Calculated properties

Q: What does PET-MAD-S 1.6 (machine-learned potential) give for SnGe$_8$Pb$_3$ (Pmm2)?
A: The Hill-averaged shear modulus G$_H$ is 21.29 GPa, the Hill-averaged Young's modulus is 55.98 GPa, the Poisson's ratio from the Hill-averaged bulk and shear moduli is 0.315, the aggregate compressional wave velocity V$_P$ is 3.500 km s⁻¹, the shear sound speed (polycrystalline) is 1.821 km s⁻¹ and the Debye temperature derived from elastic moduli is 198.7 K.

Task: estimate the PET-OMat-S (machine-learned potential) result for the tungsten tantalum titanium carbide WTaTiC$_3$ (P$\bar{6}$).
Answer: Hill-averaged shear modulus G$_H$ 138.9 GPa, Hill-averaged Young's modulus 356.9 GPa, elastic stiffness coefficient c$_{11}$ 469.1 GPa, elastic stiffness coefficient c$_{12}$ 170.1 GPa, elastic stiffness coefficient c$_{13}$ 140.3 GPa and elastic stiffness coefficient c$_{33}$ 674.3 GPa